First-principles data

| Compound | Case | Functional | Remark | Lower bound on log10 of the TiN(100):SiO<sub>2</sub> uptake-rate ratio at 350 °C | Upper bound on log10(r_TiN(100)/r_SiO<sub>2</sub>) at 350 °C |
|---|---|---|---|---|---|
| clean TiN(100) vs. a-SiO<sub>2</sub> with 4.1 OH/nm² | initial uptake of RuO4 after the inhibitor butyl(dimethylamino)dimethylsilane (100 Pa; a layer with a one-molecule gap in each cell wherever it stays), 10 Pa precursor partial pressure | transition-state theory on rev-vdW-DF2//r2SCAN+rVV10 (no better than guessing on published processes) | this method missed its lab check on sticking probabilities; first steps on ideal surfaces, not a film's selectivity; one patch of a glass that a learned potential made; the limits are for a further step that takes 1 s or no time; the slab has a lower form; this approach missed its lab check on selectivity; uptake on SiO2 may be too high; uptake on TiN(100) may be too high | 8.5 | 10.5 |